Calculated properties

1. LiPtZn3 in Cmcm: r2SCAN shear modulus 33 GPa, E 89 GPa
2. β-tin tetraborate: r2SCAN shear modulus 126 GPa, E 293 GPa
3. Ba3P2Se4O4 in #2: r2SCAN shear modulus 15 GPa, E 39 GPa
4. SnCoFe2 in #216: r2SCAN shear modulus 60 GPa, E 159 GPa
5. Zr2S3 in #12: r2SCAN shear modulus 50 GPa, E 125 GPa
6. GdMo2SbO9 in C2/c: r²SCAN+U shear modulus 27 GPa, E 70 GPa
7. ilmenite-type lithium metaarsenate in #148: r²SCAN+rVV10 shear modulus 58 GPa, E 148 GPa
8. RhMgNaH6 in #216: r2SCAN shear modulus 35 GPa, E 87 GPa
9. anti-Ruddlesden–Popper Ba4As2O in #139: r²SCAN+rVV10 shear modulus 25 GPa, E 62 GPa
10. CsGe3As3 in Pnma: r²SCAN+rVV10 shear modulus 20 GPa, E 47 GPa
11. Th5PSe4 in #87: r2SCAN shear modulus 34 GPa, E 93 GPa
12. AlInBaTe4 in #125: r²SCAN+rVV10 shear modulus 14 GPa, E 35 GPa
13. Ag3K2RbP2 in #166: r²SCAN+rVV10 shear modulus 15 GPa, E 39 GPa
14. Ti2ZrH4 in #227: PBEsol shear modulus 69 GPa, E 179 GPa
15. NaSbTeO6 in P-31c: r2SCAN shear modulus 36 GPa, E 91 GPa
16. VCaSi2O6 in #15: r²SCAN+U shear modulus 65 GPa, E 164 GPa
17. ordered Cd0.5Zn0.5Te0.75Se0.25 in #5: r²SCAN+rVV10 shear modulus 19 GPa, E 51 GPa
18. zinc-blende boron phosphide: r²SCAN+rVV10 shear modulus 174 GPa, E 390 GPa [measured: shear modulus = 136 GPa, Young's modulus = 324 GPa]
19. half-Heusler RuTaSb: r²SCAN+rVV10 shear modulus 79 GPa, E 209.5 GPa
20. MoYN3 in #161: r2SCAN shear modulus 36 GPa, E 100 GPa
21. zinc tantalate (ZnTa2O6) in #44: r2SCAN shear modulus 80 GPa, E 211 GPa
22. YAsTe in #62: r2SCAN shear modulus 46 GPa, E 112 GPa
23. GaAlBi2 in I-42d: r²SCAN+rVV10 shear modulus 25 GPa, E 64 GPa
24. rock-salt hafnium nitride in #225: r2SCAN shear modulus 164 GPa, E 413 GPa [measured: shear modulus = 174 GPa (rock salt), Young's modulus = 411 GPa (rock salt)]